At the r²SCAN+U level, Cu3Fe2(SeO3)6 in P21/c shows a Curie–Weiss θ of -67 K.

According to r²SCAN+U, Eu3Pt2 in R-3, No. 148 has a Curie–Weiss θ of 82 K.